First-principles data

- C4H10Hg2O6P2 (space group #14): r2SCAN+rVV10 constant-volume specific heat capacity at 298 K 0.434 kJ/(kg K)